Calculated properties

Si substituting for one Ru atom in the first layer of the Ru(101̄0) surface by RPBE on rescaled rev-vdW-DF2 geometries (remark: the same calculation in rev-vdW-DF2 missed its lab check on pure metals) → E_f(Si_Ru) with respect to solid Si and Ru -1.88 eV, segregation energy relative to the equivalent site 4.6 Å below the surface (negative if this site is favored) -1.52 eV
B4 zinc(II) oxide, Ge atom occupying a Zn lattice site, defects of charge +2 at 1 × 10²⁰ cm⁻³, no scattering by free electrons or holes by r2SCAN + T-matrix and Boltzmann transport (remark: this method missed its lab check on dopants that give free carriers; the defect's scattering is probably a little low; the longest shear waves are probably too slow) → average phonon-defect scattering rate at 0.5 THz due to force-constant changes only 0.016 ns⁻¹, average phonon-defect scattering rate at 1 THz due to force-constant changes only 0.27 ns⁻¹
a-InGaZnO (In:Ga:Zn = 4:2:3), Zn atom (bonded to 4 O; 3.55 Å from the defect) at interstitial H (charge -1; as H on metal; nearest metals In at 1.9 Å, Ga at 2.0 Å, Ga at 2.1 Å, Ga at 2.8 Å and Zn at 3.4 Å) by LAK on r2SCAN geometries (remark: such values missed their lab check; a learned potential made the glass; usually not the lowest form at this charge) → ⁶⁷Zn NQCC (C_Q) -25.5 MHz
the gas-phase dissociative ionization e⁻ + TiF4(SMe2) → TiF4⁺ + Me2S + 2 e⁻ by B2GP-PLYP-D3(BJ)//ωB97X-D3(BJ) (remark: not checked against measurements) → thermochemical reaction threshold ΔE(0 K) 15.00 eV
low-density amorphous InGaZnO₄ (5.24 g/cm³), Zn atom (bonded to 5 O; 3.96 Å from the defect) at interstitial H (charge -1; as H on metal; nearest metals Ga at 1.6 Å, Ga at 2.5 Å, In at 2.7 Å, Ga at 3.2 Å and Ga at 3.8 Å) by r2SCAN (remark: not checked against measurements; a learned potential made the glass; usually not the lowest form at this charge; without the cell's charged background, about 0.2 eV higher per unit of positive charge; with the core hole its sign may differ) → initial-state Zn 1s core-level binding energy shift relative to the Zn average in the defect-free film -0.73 eV, initial-state Zn 1s core-level binding energy shift relative to the same atom in the defect-free structure -0.13 eV
slab model of the orthorhombic Pca21 HfO₂ (011) surface (free-standing, 8 cation layers), polar axis along c, 3 O replaced by NH on each surface per 37 Å² cell by one-shot HSE06 on r2SCAN+rVV10 orbitals and geometries (remark: not checked against measurements) → bulk energy of the parent phase with respect to monoclinic P21/c bulk 71.9 meV per cation
(415̄2) twin grain boundary in WC-structured MoP by LAK + Landauer transport (remark: the same calculation in r2SCAN missed its lab check on pure metals' clean boundaries) → AR 2.90 fΩ m², ⟨R⟩, average electron reflection probability 64.1 %, Landauer conductance per unit cross-sectional area 0.2207 ×10¹⁵ S/m²
rhombohedral calcium disilicide (CaSi₂) in R3̄m, off-center N_Si, Si 6c site with nearest-neighbor Si at 2.43 Å by r2SCAN (remark: a host atom left its site as it relaxed) → relaxation volume V_rel calculated with a supercell of 192 lattice sites -9.6 Å3, minimum interatomic distance between the defect atom and Si 1.87 Å, off-center displacement of the N defect atom 0.80 Å, Bader charge of the N defect atom -2.18 e
Σ31 (7-32)[11-2] symmetric tilt grain boundary in bcc Ta by PBEsol (remark: the same calculation in r2SCAN missed its lab check) → σGB (grain boundary energy) 1.304 J m-2
trisilylamine adsorbed on bare Si0.5Ge0.5(100), with buckled dimers (p(2×2)), coverage 0.82 per nm², reacted: split into SiH3 (on Ge) and Si2NH6 (on Si), 1 Si-N bond opened by RPBE-D3//r2SCAN+rVV10 (remark: the same calculation in r2SCAN+rVV10 missed its lab check; one random arrangement of the alloy; other products may be lower) → ΔE_ads, reactive, from the gas phase (exothermic < 0) -1.64 eV
δ′-Al₃Li by r2SCAN → unit cell dimension a 4.001 Å; vs experiment: a = 4.01 Å (δ' (L12))
amorphous In2O3, In atom (bonded to 5 O; 3.83 Å from the defect) at interstitial H (charge -1; as H on metal; nearest metals In at 1.8 Å, In at 2.0 Å, In at 2.5 Å, In at 3.3 Å and In at 3.7 Å) by r2SCAN (remark: such values missed their lab check, which had only other elements; a learned potential made the glass; usually not the lowest form at this charge) → ¹¹⁵In nuclear quadrupole coupling constant (C_Q) 105 MHz, EFG asymmetry parameter η 0.85
gas-phase reaction Nb(NtBu)Me3 → Nb(NtBu)Me2 + Me by ωB97M-V//PBE0-D3(BJ) (remark: not checked against measurements) → bond dissociation energy at 298 K (as an enthalpy) 305.1 kJ mol⁻¹, free energy change ΔG for the reaction at 298 K, 1 bar 257 kJ mol⁻¹, free energy change ΔG for the reaction at 500 K, 1 bar 223 kJ mol⁻¹, free energy change ΔG for the reaction at 700 K, 1 bar 189 kJ mol⁻¹
the reaction CH2* → CH* + H* on Rh(211) by r2SCAN+rVV10//rev-vdW-DF2 (remark: not checked against measurements; the slab's lower magnetic state isn't used) → ΔE of reaction with adsorbates at infinite separation -0.70 eV
CH₄(ads) on Mo(321) by rev-vdW-DF2 (remark: this method missed its lab check on binding energies) → harmonic free energy of adsorption at 10 Pa and 200 °C 0.70 eV, harmonic free energy of adsorption at 10 Pa and 300 °C 0.88 eV, harmonic free energy of adsorption at 10 Pa and 400 °C 1.06 eV
rutile TiO₂/GeO₂ (001) superlattice, cation planes per layer: 2/1, stress-free, SG P21/c, axes: ideal rutile with a ≤ b, single domain, const. strain, T = 0 K by LDA (remark: the same calculation in r2SCAN+rVV10 missed its lab check; its symmetry isn't settled; undoped rutile TiO2 comes out much too soft) → mean out-of-plane relative permittivity over a field sweep of ±1 MV cm⁻¹ 54.7, field-induced out-of-plane polarization at 1 MV/cm 4.76 μC/cm2, energy storage density at 1 MV/cm perpendicular to the layers 2.36 J/cm³
Ru(dmbd)(CO)₂* on a-TiO₂ (4.1 OH per nm²), formed via Ru(dmbd)(CO)₃ → Ru(dmbd)(CO)₂* + CO, reaction Ru(dmbd)(CO)2* + H2 → RuH(CO)2(dmbd·H)* (and then RuC8H12O2 leaves to the gas), supercell area 1.46 nm², p_gas = 10 Pa by transition-state theory on optB88-vdW//r2SCAN+rVV10 (remark: not checked against measurements; a lower path may exist; an upper limit; one patch of a glass that a learned potential made; the saddle may be that of another motion) → log10 of the site-normalised net rate (s⁻¹) at 150 °C, parallel reactions not considered -1.5, log10 of the site-normalised net rate (s⁻¹) at 250 °C, parallel reactions not considered -0.1, log10 of the site-normalised net rate (s⁻¹) at 350 °C, parallel reactions not considered 0.8, log10 of the site-normalised net rate (s⁻¹) at 450 °C, parallel reactions not considered 1.5
the aqueous cleavage of the Si-P bond of SiH2(OH)-PH2 (a cluster model of phosphorus-doped silicon) by water, 3 further explicit waters, in pure water, an alternative to the lowest path found, direct path with no adduct by ωB97M-V/C-PCM//B3LYP-D4 (remark: this method missed its lab check; rough, as a constrained structure stands in for a saddle) → Δ‡G at 25 °C (greatest increase from the reactants or any preceding local minimum) 119.4 kJ mol⁻¹
Ni2Al3 in P-3m1, interstitial O, under 1 bar each of H2O and H2, if no compound forms by r2SCAN (remark: not checked against measurements; beyond the dilute limit, so only a formal value) → log10 of the oxygen solubility (atoms per host atom) at 100 °C 2.2, log10 of the oxygen solubility (atoms per host atom) at 400 °C 0.6, log10 of the oxygen solubility (atoms per host atom) at 800 °C 0.0
cubic zinc telluride (ZnTe) in F4̄3m, Cd substituting for Zn at an intrinsic stacking fault (ISF) on (111), q = 0 by HSE06 on r2SCAN geometries (remark: not checked against measurements) → ΔE_seg (site adjacent to the fault plane, nearest position, negative = segregation favored) -0.018 eV
hexagonal silicon carbide (SiC) in P6₃mc, Sn_Si at the Si core of the basal-plane 30° Shockley partial dislocation, 4H polytype, Burgers vector 1/3⟨1-100⟩, line along ⟨11-20⟩, glide plane (0001), core structure: glide set, with its core atoms paired along the line, one defect per 12.3 Å of line by dielectric-dependent r2SCAN hybrid on r2SCAN geometries (remark: the same calculation in r2SCAN missed its lab check in Si) → binding energy to the dislocation in charge state 0 (positive = attractive) 0.63 eV
CH₃CH(CH₃)NCH adsorbed on the Al/Ni termination of NiAl(110) by rev-vdW-DF2 → net Bader charge of the adsorbate -1.09 e, work function change upon adsorption at one adsorbate per 0.94 nm² -0.84 eV, largest harmonic frequency of the adsorbed species 3018 1/cm
initially bare TiN(100), then modified (added Cl: 1.4 per nm²), recoil ejection of Cl from the surface, kick along the outward normal to the Cl atom, which has 1 Cl-Ti bond to the surface and is outermost, 0.71 nm² cell at 0 K, one trajectory after a recoil of 4.477 eV by r2SCAN molecular dynamics (remark: the fragment may still share charge with the slab where its flight was stopped) → upward displacement of the Cl atom at 10.5 fs 0.50 Å, upward displacement of the Cl atom at 22.88 fs 1.04 Å, upward displacement of the Cl atom at 37.06 fs 1.57 Å, upward displacement of the Cl atom at 50.33 fs 2.02 Å, upward displacement of the Cl atom at 67.17 fs 2.54 Å
gaseous SnMe(OMe)3⁺, doublet, cation of: trimethoxo(methyl)tin by ωB97X-D3(BJ) → largest O–Sn–O bond angle 107 °